DFT results

Compound & Space group & Case & Functional & Remark & Result \\
\hline
cubic AlNi & Pm$\bar{3}$m & in shear on (110) along [001], other stresses relaxed & DFT (r2SCAN) & past the first instability in r2SCAN & ΔV/V$_0$ at shear strain γ = 21% 3.2 %; ΔV/V$_0$ at shear strain γ = 24.5% 4.1 %; ΔV/V$_0$ at shear strain γ = 28% 5.0 %; ΔV/V$_0$ at shear strain γ = 31.5% 6.0 % \\
cubic TiN & Fm$\bar{3}$m & in tension along [111], other stresses relaxed & DFT (r2SCAN) & - & volumetric strain at a tensile strain of 1% 0.5 %; volumetric strain at a tensile strain of 2.5% 1.3 %; volumetric strain at a tensile strain of 5% 2.7 %; volumetric strain at a tensile strain of 7.5% 4.1 %; volumetric strain at a tensile strain of 10% 5.7 %; volumetric strain at a tensile strain of 12.5% 7.3 % \\
Ta & Im-3m & in tension along [211], other stresses relaxed & DFT (r2SCAN) & - & volumetric strain at a tensile strain of 12.5% 3.4 %; volumetric strain at a tensile strain of 15% 4.1 %; volumetric strain at a tensile strain of 16.2% 4.3 % \\
tetragonal ZrO$_2$ & P4$_2$/nmc & tetragonal structure, in tension along [001], other stresses relaxed & DFT (r2SCAN) & - & volumetric strain at a tensile strain of 1% 0.8 %; volumetric strain at a tensile strain of 2.5% 2.0 % \\
monoclinic HfO$_2$ & P2$_1$/c & baddeleyite structure, axes a < b < c, β = 100°, in biaxial tension in (010), equal strains in the plane, free along its normal & DFT (r2SCAN) & past the first instability in r2SCAN & volume strain ε$_V$ at 5% in-plane biaxial strain 5.7 %; volume strain ε$_V$ at 6% in-plane biaxial strain 6.9 %; volume strain ε$_V$ at 7% in-plane biaxial strain 7.9 %; volume strain ε$_V$ at 8% in-plane biaxial strain 8.7 % \\
Fe & Im-3m & in shear on (112) along [-1-11], other stresses relaxed & DFT (PBEsol) & - & ΔV/V$_0$ at shear strain γ = 19% 1.5 %; ΔV/V$_0$ at shear strain γ = 21% 1.7 %; ΔV/V$_0$ at shear strain γ = 24.5% 2.1 % \\
cubic CoSi$_2$ & Fm$\bar{3}$m & fluorite-type structure, in compression along [100], other stresses relaxed & DFT (r2SCAN) & past the first instability in r2SCAN & dilatation ΔV/V$_0$ at an applied compressive strain of 14% -4.4 %; dilatation ΔV/V$_0$ at an applied compressive strain of 16% -5.1 %; dilatation ΔV/V$_0$ at an applied compressive strain of 18% -5.9 %; dilatation ΔV/V$_0$ at an applied compressive strain of 20% -6.7 %; dilatation ΔV/V$_0$ at an applied compressive strain of 22% -7.5 %; dilatation ΔV/V$_0$ at an applied compressive strain of 24% -8.0 % \\
Co & P63/mmc & in compression along [10-10], other stresses relaxed & DFT (PBEsol) & - & dilatation ΔV/V$_0$ at an applied compressive strain of 9% -1.7 %; dilatation ΔV/V$_0$ at an applied compressive strain of 9.2% -1.6 %; dilatation ΔV/V$_0$ at an applied compressive strain of 9.5% -1.4 %; dilatation ΔV/V$_0$ at an applied compressive strain of 10% -0.2 % \\
hexagonal Ru & P6$_3$/mmc & in tension along [0001], other stresses relaxed & DFT (r2SCAN) & past the first instability in r2SCAN & volumetric strain at a tensile strain of 7.5% 4.6 %; volumetric strain at a tensile strain of 10% 6.3 %; volumetric strain at a tensile strain of 12.5% 8.1 %; volumetric strain at a tensile strain of 15% 9.6 %; volumetric strain at a tensile strain of 17.5% 11.0 %; volumetric strain at a tensile strain of 20% 12.4 % \\
cubic Pt & Fm$\bar{3}$m & in shear on (110) along [001], other stresses relaxed & DFT (r2SCAN) & a lower, probably false magnetic state was set aside; past the first instability in r2SCAN & ΔV/V$_0$ at shear strain γ = 7% 0.4 %; ΔV/V$_0$ at shear strain γ = 10.5% 0.9 %; ΔV/V$_0$ at shear strain γ = 12.2% 1.2 %; ΔV/V$_0$ at shear strain γ = 13.1% 1.3 %; ΔV/V$_0$ at shear strain γ = 14% 1.5 %; ΔV/V$_0$ at shear strain γ = 15.8% 1.9 % \\
rhombohedral Al$_2$O$_3$ & R$\bar{3}$c & corundum-type structure, in biaxial tension in (0001), equal strains in the plane, free along its normal & DFT (r2SCAN) & past the first instability in r2SCAN & volume strain ε$_V$ at 16% in-plane biaxial strain 26.6 %; volume strain ε$_V$ at 18% in-plane biaxial strain 30.8 %; volume strain ε$_V$ at 19.1% in-plane biaxial strain 33.2 %; volume strain ε$_V$ at 19.6% in-plane biaxial strain 34.3 %; volume strain ε$_V$ at 20% in-plane biaxial strain 35.3 %; volume strain ε$_V$ at 20.5% in-plane biaxial strain 36.5 % \\
Si & Fd$\bar{3}$m & ordered alloy with Bi substituting for 1 of 16 Si atoms, neutral Si15Bi cell of symmetry F-43m, in shear on (111) along [11-2], other stresses relaxed & DFT (r2SCAN) & - & ΔV/V$_0$ at shear strain γ = 21% -1.4 %; ΔV/V$_0$ at shear strain γ = 24.5% -1.9 %; ΔV/V$_0$ at shear strain γ = 28% -2.6 %; ΔV/V$_0$ at shear strain γ = 31.5% -3.3 %; ΔV/V$_0$ at shear strain γ = 35% -4.1 %; ΔV/V$_0$ at shear strain γ = 38.5% -5.0 % \\
cubic Ir & Fm$\bar{3}$m & in biaxial tension in (100), equal strains in the plane, free along its normal & DFT (r2SCAN) & - & volume strain ε$_V$ at 0.8% in-plane biaxial strain 1.0 %; volume strain ε$_V$ at 2% in-plane biaxial strain 2.4 %; volume strain ε$_V$ at 4% in-plane biaxial strain 4.9 %; volume strain ε$_V$ at 6% in-plane biaxial strain 7.2 % \\
cubic C & Fd$\bar{3}$m & under a constant hydrostatic tension of 2 GPa, in tension along [100], other stresses relaxed, stress and strain counted from the hydrostatic state & DFT (r2SCAN) & - & volumetric strain at a tensile strain of 1% 0.8 %; volumetric strain at a tensile strain of 2.5% 2.1 %; volumetric strain at a tensile strain of 5% 4.3 %; volumetric strain at a tensile strain of 7.5% 6.7 %; volumetric strain at a tensile strain of 10% 9.2 %; volumetric strain at a tensile strain of 12.5% 11.7 % \\
cubic GaAs & F$\bar{4}$3m & under a constant hydrostatic pressure of 4 GPa, in shear on (111) along [11-2], other stresses relaxed, stress and strain counted from the hydrostatic state & DFT (r2SCAN) & - & ΔV/V$_0$ at shear strain γ = 21% -1.0 %; ΔV/V$_0$ at shear strain γ = 24.5% -1.4 %; ΔV/V$_0$ at shear strain γ = 28% -2.0 %; ΔV/V$_0$ at shear strain γ = 31.5% -2.6 %; ΔV/V$_0$ at shear strain γ = 35% -3.4 %; ΔV/V$_0$ at shear strain γ = 38.5% -4.2 % \\
CdTe & F-43m & in shear on (111) along [11-2], other stresses relaxed & DFT (r2SCAN) & - & ΔV/V$_0$ at shear strain γ = 21% -1.7 %; ΔV/V$_0$ at shear strain γ = 24.5% -2.3 %; ΔV/V$_0$ at shear strain γ = 28% -3.0 %; ΔV/V$_0$ at shear strain γ = 31.5% -3.9 %; ΔV/V$_0$ at shear strain γ = 35% -4.8 %; ΔV/V$_0$ at shear strain γ = 38.5% -5.7 % \\
hexagonal ZrB$_2$ & P6/mmm & AlB2-type structure, in shear on (11-22) along [11-2-3], other stresses relaxed & DFT (r2SCAN) & past the first instability in r2SCAN & ΔV/V$_0$ at shear strain γ = 21% 0.6 %; ΔV/V$_0$ at shear strain γ = 24.5% 1.1 %; ΔV/V$_0$ at shear strain γ = 28% 1.8 %; ΔV/V$_0$ at shear strain γ = 31.5% 2.5 %; ΔV/V$_0$ at shear strain γ = 35% 3.6 %; ΔV/V$_0$ at shear strain γ = 38.5% 4.7 % \\
tetragonal WSi$_2$ & I4/mmm & C11b structure, in tension along [001], other stresses relaxed & DFT (r2SCAN) & - & volumetric strain at a tensile strain of 1% 0.7 %; volumetric strain at a tensile strain of 2.5% 1.6 %; volumetric strain at a tensile strain of 5% 3.3 %; volumetric strain at a tensile strain of 7.5% 4.9 % \\
cubic CaF$_2$ & Fm$\bar{3}$m & fluorite-type structure, in tension along [100], other stresses relaxed & DFT (r2SCAN) & past the first instability in r2SCAN & volumetric strain at a tensile strain of 27.5% 20.6 %; volumetric strain at a tensile strain of 30% 23.3 %; volumetric strain at a tensile strain of 32.5% 26.3 %; volumetric strain at a tensile strain of 35% 29.5 %; volumetric strain at a tensile strain of 37.5% 32.7 %; volumetric strain at a tensile strain of 40% 35.9 % \\
cubic AlRu & Pm$\bar{3}$m & in compression along [111], other stresses relaxed & DFT (r2SCAN) & - & dilatation ΔV/V$_0$ at an applied compressive strain of 0.8% -0.4 %; dilatation ΔV/V$_0$ at an applied compressive strain of 2% -1.0 %; dilatation ΔV/V$_0$ at an applied compressive strain of 4% -2.1 %; dilatation ΔV/V$_0$ at an applied compressive strain of 6% -3.2 %; dilatation ΔV/V$_0$ at an applied compressive strain of 8% -4.3 %; dilatation ΔV/V$_0$ at an applied compressive strain of 10% -5.5 % \\
AlN & P63mc & ordered alloy with B on 1 of 8 Al sites, wurtzite structure, neutral Al7BN8 cell of symmetry P3m1, in tension along [0001], other stresses relaxed & DFT (r2SCAN) & - & volumetric strain at a tensile strain of 8.8% 6.0 % \\
Ga2O3 & C2/m & β-gallia-type structure, axes b < c < a, β = 104°, in uniaxial strain normal to (001), lateral lattice held & DFT (r2SCAN) & - & volumetric strain at a tensile strain of 1.2% 1.2 %; volumetric strain at a tensile strain of 3% 3.0 %; volumetric strain at a tensile strain of 6% 6.0 %; volumetric strain at a tensile strain of 7.5% 7.5 %; volumetric strain at a tensile strain of 9% 9.0 % \\
cubic AlAs & F$\bar{4}$3m & in tension along [100], other stresses relaxed & DFT (r2SCAN) & - & volumetric strain at a tensile strain of 1% 0.4 %; volumetric strain at a tensile strain of 2.5% 0.9 %; volumetric strain at a tensile strain of 5% 1.9 %; volumetric strain at a tensile strain of 7.5% 3.1 %; volumetric strain at a tensile strain of 10% 4.1 %; volumetric strain at a tensile strain of 12.5% 5.5 % \\
InP & F-43m & in tension along [221], other stresses relaxed & DFT (r2SCAN) & - & volumetric strain at a tensile strain of 15% 6.9 %; volumetric strain at a tensile strain of 17.5% 7.7 %; volumetric strain at a tensile strain of 20% 8.6 %; volumetric strain at a tensile strain of 22.5% 9.5 % \\
cubic Nb & Im$\bar{3}$m & in shear on (112) along [-1-11], other stresses relaxed & DFT (r2SCAN) & - & ΔV/V$_0$ at shear strain γ = 1.4% 0.0 % \\
Al3Sc & Pm-3m & L12 structure, in tension along [110], other stresses relaxed & DFT (r2SCAN) & - & volumetric strain at a tensile strain of 15% 7.8 %; volumetric strain at a tensile strain of 17.5% 8.7 %; volumetric strain at a tensile strain of 20% 9.4 %; volumetric strain at a tensile strain of 22.5% 6.9 % \\
MoSi2 & I4/mmm & C11b structure, in compression along [100], other stresses relaxed & DFT (r2SCAN) & - & dilatation ΔV/V$_0$ at an applied compressive strain of 0.8% -0.5 %; dilatation ΔV/V$_0$ at an applied compressive strain of 2% -1.2 %; dilatation ΔV/V$_0$ at an applied compressive strain of 4% -2.4 %; dilatation ΔV/V$_0$ at an applied compressive strain of 6% -3.6 %; dilatation ΔV/V$_0$ at an applied compressive strain of 8% -4.8 %; dilatation ΔV/V$_0$ at an applied compressive strain of 10% -5.7 % \\
trigonal SiO$_2$ & P3$_1$21 & α-quartz structure, in biaxial tension in (0001), equal strains in the plane, free along its normal & DFT (r2SCAN) & - & volume strain ε$_V$ at 0.8% in-plane biaxial strain 1.4 %; volume strain ε$_V$ at 2% in-plane biaxial strain 3.5 %; volume strain ε$_V$ at 4% in-plane biaxial strain 7.3 %; volume strain ε$_V$ at 5% in-plane biaxial strain 9.2 %; volume strain ε$_V$ at 5.5% in-plane biaxial strain 10.1 %; volume strain ε$_V$ at 6% in-plane biaxial strain 10.8 % \\
Ge & Fd$\bar{3}$m & ordered alloy with Si substituting for 1 of 2 Ge atoms, neutral GeSi cell of symmetry F-43m, in tension along [111], other stresses relaxed & DFT (r2SCAN) & - & volumetric strain at a tensile strain of 1% 0.7 %; volumetric strain at a tensile strain of 2.5% 1.8 %; volumetric strain at a tensile strain of 5% 3.8 %; volumetric strain at a tensile strain of 7.5% 5.7 %; volumetric strain at a tensile strain of 10% 7.9 %; volumetric strain at a tensile strain of 12.5% 10.0 % \\
rhombohedral TaLiO$_3$ & R3c & LiNbO3-type structure, in uniaxial strain normal to (0001), lateral lattice held & DFT (r2SCAN) & - & volumetric strain at a tensile strain of 1.2% 1.2 %; volumetric strain at a tensile strain of 3% 3.0 %; volumetric strain at a tensile strain of 6% 6.0 %; volumetric strain at a tensile strain of 9% 9.0 % \\
W & Im-3m & in biaxial tension in (110), equal strains in the plane, free along its normal & DFT (r2SCAN) & past the first instability in r2SCAN & volume strain ε$_V$ at 10% in-plane biaxial strain 10.2 %; volume strain ε$_V$ at 12% in-plane biaxial strain 11.3 %; volume strain ε$_V$ at 14% in-plane biaxial strain 11.7 % \\
hexagonal TaN & P$\bar{6}$m2 & WC-type structure, under a constant hydrostatic pressure of 4 GPa, in shear on (0001) along [1-100], other stresses relaxed, stress and strain counted from the hydrostatic state & DFT (r2SCAN) & - & ΔV/V$_0$ at shear strain γ = 1.4% 0.0 %; ΔV/V$_0$ at shear strain γ = 3.5% 0.1 %; ΔV/V$_0$ at shear strain γ = 7% 0.4 %; ΔV/V$_0$ at shear strain γ = 10.5% 0.9 %; ΔV/V$_0$ at shear strain γ = 14% 1.6 %; ΔV/V$_0$ at shear strain γ = 16.1% 2.1 % \\